PET-OMat-S (machine-learned potential) run on WMoCo6 [P-6m2] finished: enthalpy of formation = -0.1 eV per atom
MACE-MPA-0 (machine-learned potential) run on lead cadmium telluride Pb3CdTe4 [Imma, no. 74] finished: enthalpy of formation = -0.4 eV per atom
optB88-vdW run on W3MoS6Te2 [Pm, no. 6] (remark: doubtful: it includes the strain energy of another functional's geometry) finished: enthalpy of formation = -0.8 eV per atom
LDA run on Cu2TiP2Cl2 [Fmm2, no. 42] (remark: doubtful: it includes the strain energy of another functional's geometry) finished: enthalpy of formation = -0.5 eV per atom
r²SCAN+D4 run on Ga4TeSe3 [P-3m1], P-3m1 order with 0% unlike pairs (remark: doubtful: it includes the strain energy of another functional's geometry) finished: enthalpy of formation = -0.6 eV per atom
PBEsol run on CdZnSnGeO6 [R3, no. 146] finished: enthalpy of formation = -1.6 eV per atom
r2SCAN run on LiCu3 intermetallic [I4/mmm, no. 139] finished: enthalpy of formation = 0.0 eV per atom
PBE run on PdPt3GeSi3 [Pm] finished: enthalpy of formation = -0.6 eV per atom
r2SCAN run on cesium selenide (Cs2Se) [Fdd2, no. 43] finished: enthalpy of formation = -1.2 eV per atom
SevenNet-l3i5 (machine-learned potential) run on hafnium zirconium tungsten nitride HfZrWN3 [P3m1, no. 156] finished: enthalpy of formation = -1.1 eV per atom
PET-OMat-S (machine-learned potential) run on HoPtSb [F-43m] finished: enthalpy of formation = -1.2 eV per atom
PBEsol run on Sn4S2SeTe [Cmmm, no. 65] finished: enthalpy of formation = -0.4 eV per atom